2 QL α-In₂Se₃ film (AcBbA BcCaB from bottom to top, four-coordinate sides face to face), 1 GPa out-of-plane compression, bottom-to-top site notation, anions capitalized by r2SCAN+rVV10 (remark: not checked against measurements; a layer's own planes slip at some shifts, so it may keep its form only by symmetry) -> spacing of the atomic planes bounding the van der Waals gap 2.953 angstrom, change in electrostatic potential from the bottom vacuum to the top vacuum -2.7 mV, rigid-layer shear mode frequency 14.9 1/cm, interlayer breathing mode of rigid layers 26.7 1/cm, ΔV (electrostatic potential averaged over atomic sites, top layer − bottom layer) -3.6 mV, transferred electron density Δn (bottom layer → top layer) 0.53 ×10¹² cm⁻²
an antiparallel bilayer of InSe in AbbA BaaB stacking, sites lettered from the bottom, anions in capitals by r2SCAN+rVV10 -> spacing of the atomic planes bounding the van der Waals gap 3.165 angstrom, rigid-layer shear mode frequency 12.1 1/cm, interlayer breathing mode of rigid layers 23.5 1/cm
two-layer H-MoTe₂ slab with parallel orientation and AbA-BcB stacking order, ε_xx = ε_yy = -4%, atomic planes listed from the bottom, A/B/C for anions and a/b/c for cations by LDA (remark: not checked against measurements) -> spacing of the atomic planes bounding the van der Waals gap 3.445 angstrom, change in electrostatic potential from the bottom vacuum to the top vacuum -40.2 mV, rigid-layer shear mode frequency 16.4 1/cm, interlayer breathing mode of rigid layers 23.9 1/cm, energy difference between the two topmost valence bands at K 51 meV, ΔV (electrostatic potential averaged over atomic sites, top layer − bottom layer) -35.1 mV
AbA BcB-stacked MoS₂ bilayer at 0° twist, ε_xx = ε_yy = -4%, atomic planes listed from the bottom, A/B/C for anions and a/b/c for cations by optB86b-vdW (remark: not checked against measurements; sensitive to the choice of valence shells) -> spacing of the atomic planes bounding the van der Waals gap 3.104 angstrom